compound, space group, case, method, remark, result
RuMn₃S₆ (ruthenium manganese sulfide), R3̄, -, r²SCAN, not the ground state, average DOS within approximately ±0.4 eV of the Fermi level 0.426 states/eV per atom; spin polarization P close to the Fermi level 86.77 %; maximum atom-resolved spin moment 3.925 μ_B
Cu3SbSe4, I-42m, "Pd substituting for Sb, 1 in 4", TM, -, average DOS within approximately ±0.4 eV of the Fermi level 0.439 states/eV per atom
Mg₂Sc₂Ir₄B (magnesium scandium iridium boride), I4/mmm, "cadmium at the magnesium position, 1/8 substitution", r2SCAN+D3(BJ), -, average DOS within approximately ±0.4 eV of the Fermi level 0.261 states/eV per atom
PtNi₆Cu intermetallic, P4/mmm, -, HSE06, -, average DOS within approximately ±0.4 eV of the Fermi level 0.384 states/eV per atom; spin polarization P close to the Fermi level -44.94 %; maximum atom-resolved spin moment 1.043 μ_B